compound & system & theory & remark & ΔE$_{ads}$ (negative means binding) [eV] \\
\hline
benzaldehyde adsorbed on amorphous SiO2 with 2.1 OSiMe3 and 2.1 OH per nm² & molecular adsorbate, areal density 0.69 nm⁻² & rev-vdW-DF2//r²SCAN+rVV10 & not checked against measurements; one small patch, and a learned potential made the glass; the surface is metastable, as it has a lower form; at best metastable, as a reacted form is lower in r2SCAN+rVV10 & -0.63 \\